{"compound": "Sc2IrCoGa4", "space_group": "Amm2", "system": "+2% biaxial strain in the (001) plane", "method": "r²SCAN", "strain energy per atom [meV/atom]": 8.564, "mean biaxial stress (tension positive) [GPa]": 4.310}
{"compound": "Cd5Hg3Se6Te2", "space_group": "R3m", "system": "-0.75% uniaxial strain along [1-100]", "method": "GGA-PBEsol", "strain energy per atom [meV/atom]": 0.157, "uniaxial normal stress (compression negative) [GPa]": -0.256}
{"compound": "LiLa2TaO6", "space_group": "P21/c", "system": "+1.2% shear strain between [100] and [010]", "method": "r²SCAN", "strain energy per atom [meV/atom]": 0.281, "shear stress τ [GPa]": 0.582}
{"compound": "cubic antiperovskite Ca3GeO", "system": "+2% biaxial strain in the (001) plane", "method": "PET-OMAD-S (machine-learned potential)", "strain energy per atom [meV/atom]": 6.838, "mean biaxial stress (tension positive) [GPa]": 2.594}
{"compound": "BaBiCuS3", "space_group": "P21/m", "system": "+0.75% uniaxial strain along [010]", "method": "GGA-PBEsol", "strain energy per atom [meV/atom]": 0.335, "uniaxial normal stress (compression negative) [GPa]": 0.628}
{"compound": "Co5Fe5NiPt", "space_group": "Imm2", "system": "+0.5% biaxial strain in the (001) plane", "method": "EAM (force field)", "strain energy per atom [meV/atom]": 0.261, "mean biaxial stress (tension positive) [GPa]": 0.739}
{"compound": "ilmenite-type calcium stannate", "system": "+1.5% shear strain between [0001] and [1-100]", "method": "rigid-ion Morse (force field)", "strain energy per atom [meV/atom]": 0.596, "shear stress τ [GPa]": 0.945}
{"compound": "F2O9Pb2Ti4", "space_group": "C2/m", "system": "+2% biaxial strain in the (010) plane", "method": "r²SCAN", "strain energy per atom [meV/atom]": 5.154, "mean biaxial stress (tension positive) [GPa]": 3.556}